## ordered Na₀.₅Li₀.₅Te₀.₅S₁.₅ [No. 14], (001) slab
r2SCAN results
surface energy: 0.23 J/m2

## MgCdSe2 [P-4m2], (113) surface
r2SCAN+rVV10 results
surface energy: 0.69 J/m2

## ordered Sr₀.₅Ca₀.₅Te [No. 166], (101̄4) slab
r2SCAN+rVV10 results
surface energy: 0.44 J/m2

## alpha-Li₂O, (111) slab
r2SCAN results
surface energy: 0.66 J/m2